First-principles data

| formula | space group | system | functional | result |
|---|---|---|---|---|
| InAl2N3 | Cmc21, orthorhombic | under biaxial strain of +2% in the (001) plane | GLLB-SC | hole effective mass (harmonic mean over directions) 0.688 m_0 |
| YAl2N3 | P3m1, trigonal | - | DFT (r2SCAN) | static k value 11.2 |